{"formula": "amorphous mixed oxide of indium, gallium and zinc in the atomic proportions 1:1:2", "case": "O atom (neighbours Ga at 1.80 Å (which has 4 O), Ga at 1.87 Å (4 O), In at 2.13 Å (6 O); 2.96 Å from the defect) at an O vacancy holding one H (charge +1; as H on metal; the missing O was bonded to 1 Ga and 3 Zn; nearest metals Zn at 1.8 Å, Zn at 1.8 Å, Zn at 2.2 Å, Ga at 2.7 Å and Zn at 3.3 Å)", "xc": "LAK on r2SCAN geometries", "remark": "such values missed their lab check; a learned potential made the glass", "¹⁷O quadrupolar coupling constant C_Q [MHz]": 5.19, "electric-field-gradient (EFG) asymmetry η": 0.49}
{"formula": "bare Mo(110)", "case": "band of the antisymmetric C-H stretch of CH3 bonded to Mo and Si (2 modes per cell) at the reacting site after the step SiMe3(NMe2) → SiMe3* + NMe2*, 1.1 nm² cell", "xc": "GGA-PBEsol", "remark": "not checked against measurements; the product may have lower forms", "IR intensity per cell with the field normal to the surface [km/mol]": 0.0}
{"formula": "amorphous mixed oxide of indium, gallium and zinc in the atomic proportions 4:1:1", "case": "O atom (bonded to 4 In; 2.75 Å from the defect) at an O vacancy holding two H (charge +2; as one H on metal and a hydroxyl; the missing O was bonded to 3 In and 1 Zn; nearest metals In at 2.1 Å, In at 2.3 Å, Zn at 2.3 Å, In at 2.6 Å and Ga at 3.3 Å)", "xc": "LAK on r2SCAN geometries", "remark": "such values missed their lab check; a learned potential made the glass", "¹⁷O quadrupolar coupling constant C_Q [MHz]": 2.20}
{"formula": "zirconium oxide ZrO2", "sg": "P4_2/nmc", "case": "(100) cleavage, tetragonal structure, cut between atomic planes 1.80 Å apart, with Zr and O outermost on both sides", "xc": "PBEsol on rescaled r2SCAN geometries", "remark": "not checked against measurements", "ideal work of separation W_sep to create two unrelaxed surfaces [J m-2]": 4.39, "peak cohesive stress in unrelaxed cleavage, approximated by the stress at r2SCAN's peak-stress opening [GPa]": 32.6}
{"formula": "a Si dangling bond (backed by two Si and one O) with Sb in place of the Si near the interface of HfO2 on Si(001)", "case": "0.6 Å into the Si from interface 2, the lower (001) face of Si against HfO2", "xc": "TASK", "remark": "one site in one model; shallow levels aren't counted", "preferred charge state for a Fermi level at the Si valence-band edge [e]": 0.00, "stable charge state at the Si CBM [e]": -2}
{"formula": "2H-AlN", "case": "germanium-vacancy pair (GeAl–VN), charge -1, spin 1/2, about Cs symmetry, nucleus: Ge with 3 N at 1.98 to 2.01 Å, part of the defect, 2.86 Å from the atom with the most spin", "xc": "HSE", "remark": "this charge is never the stable one; the isotropic part lacks core polarization", "isotropic hyperfine coupling A_iso of the ⁷³Ge nucleus [MHz]": 29.4, "anisotropic ⁷³Ge hyperfine coupling constant b (A∥ = a + 2b) [MHz]": -2.80}
{"formula": "LiF(100)", "case": "ligand transfer F* + SiBr4 → Br* + SiFBr3, which hands Br to a top Li atom (originally bonded to 5 F), 1.18 nm² cell", "xc": "r2SCAN+rVV10", "d_Br-Li (new bond, product) [Å]": 2.55}
{"formula": "the reaction CH2NH2* → CHNH2* + H* on Pt(111)", "xc": "harmonic transition-state theory on optB88-vdW//rev-vdW-DF2", "remark": "the same calculation in rev-vdW-DF2 missed its lab check on barriers", "log10(kf/s⁻¹) at 200 °C": 4.0, "log10(kf/s⁻¹) at 300 °C": 5.5, "log10(kf/s⁻¹) at 400 °C": 6.6, "log10(k_rev/s⁻¹) at 300 °C, per site at unit coverages": 5.7}
{"formula": "the aqueous equilibrium [Pd(C2H7NO)(H2O)2]²⁺ + C2H7NO ⇌ [Pd(C2H7NO)2]²⁺ + 2 H2O", "case": "ligand, in any protonation state: ethanolamine", "xc": "PBE0-D3(BJ)/SMD//B3LYP-D4 with no outer waters", "remark": "the same calculation in ωB97M-V/SMD missed its lab check; the method's mean absolute error on like measurements is 10.0 log units", "log10 of the association constant at 25 °C": 15.8}
{"formula": "aqueous cleavage of the Si-N bond of SiF3-N(SiH3)2 (a cluster model of silicon nitride) by NH2OH attacking through its O", "case": "3 further explicit waters, etchant at 1 mol/L, associative path", "xc": "ωB97M-V/SMD//B3LYP-D4", "remark": "this method missed its lab check; ωB97M-V's Si-N barriers are far below those from measured etch rates", "gas-phase electronic component of the free-energy barrier at 25 °C [kJ mol⁻¹]": 22.0, "continuum solvation contribution to ΔG‡ at 25 °C [kJ mol⁻¹]": 49.2, "zero-point correction to the Gibbs free energy barrier at 25 °C [kJ mol⁻¹]": -6.7, "thermal enthalpy component of the free energy barrier at 25 °C [kJ mol⁻¹]": 2.2, "entropy term (-TΔS) of the free energy barrier at 25 °C [kJ mol⁻¹]": -8.4}
{"formula": "CHCHCCH(O)CH2CH2CCH/Rh(100)", "xc": "rev-vdW-DF2", "shortest C-Rh distance (adsorbate C, surface Rh) [Å]": 2.01, "shortest O-Rh distance (adsorbate O, surface Rh) [Å]": 2.08, "longest intra-adsorbate C-C bond length [Å]": 1.56, "d(C–O) in the adsorbate [Å]": 1.44}
{"formula": "Ta at the coincidence interface of Rh(111) with N-terminated TiN(111)", "case": "one solute atom per 1.00 nm², matched at 16:13 surface cells, rotated by 13.9°, TiN strained by -0.4% and -0.4%", "xc": "r²SCAN", "remark": "this method missed its lab check; an idealized interface, with no sites tried inside the TiN; the host has moments that may be an artifact", "free-surface minus interface segregation energy per solute atom (Rice-Wang, negative = embrittling), with the solute on the Rh fracture surface [eV]": 0.62, "change in the Griffith work of interfacial separation due to the solute (solute on the Rh fracture surface) [J m-2]": 0.10}
{"formula": "wurtzite GaN", "sg": "P63mc", "case": "Sn on Ga's site next to interstitial H, in its lowest form at each charge", "xc": "r²SCAN", "remark": "not checked against measurements", "relaxation volume of the defect with charge 0 [Å3]": 9.7, "rate of change of formation energy with (001) in-plane biaxial tensile strain at charge 0 [meV/%]": -155, "dE_f/dε for uniaxial stress ∥ [100] (ε > 0 in tension, q = 0, min. over orientations) [meV/%]": -60, "strain derivative of the defect formation energy for uniaxial stress along [100] (tensile strain positive), charge state 0, maximum over defect orientations [meV/%]": -48}
{"formula": "amorphous In-Ga-Zn oxide (In:Ga:Zn = 2:1:2)", "case": "Ga atom (bonded to 4 O; to 5 O without the defect; 3.87 Å from the defect) at interstitial H (charge +1; as a hydroxyl; nearest metals Zn at 2.5 Å, In at 2.7 Å, Zn at 2.7 Å, In at 2.8 Å and In at 3.5 Å)", "xc": "HSE06 on r2SCAN geometries", "remark": "such values missed their lab check; a learned potential made the glass; includes a lasting rearrangement of the glass; the sign means little, as η is near 1", "gallium-71 quadrupolar coupling C_Q [MHz]": -21.0}
{"formula": "ZrSi2", "sg": "Cmcm", "case": "dissolved Fe, rich limits set by the pure elements or spontaneous vacancies, ignoring other compounds", "xc": "r²SCAN", "remark": "this method missed its lab check; may not be converged with the cell's size; this route is in doubt", "activation energy for Zr-vacancy-mediated diffusion at equilibrium under Zr-rich conditions, referenced to the most stable site [eV]": 9.98, "equilibrium Ea for Zr-vacancy-assisted diffusion from the ground-state site, Si-rich [eV]": 6.82}
{"formula": "amorphous gallium-zinc oxide (1:1 Ga:Zn)", "case": "Zn atom (bonded to 4 O; 3.30 Å from the defect) at an O vacancy holding one H (charge +1; as H on metal; the missing O was bonded to 2 Ga and 1 Zn; nearest metals Ga at 1.6 Å, Ga at 2.0 Å, Zn at 2.5 Å, Zn at 3.1 Å and Zn at 3.3 Å)", "xc": "r²SCAN", "remark": "not checked against measurements; a learned potential made the glass; without the cell's charged background, about 0.2 eV higher per unit of positive charge; with the core hole its sign may differ", "initial-state Zn 1s core-level binding energy shift relative to the Zn average in the defect-free film [eV]": 1.08, "change in the atom's initial-state Zn 1s binding energy on introducing the defect [eV]": 0.69}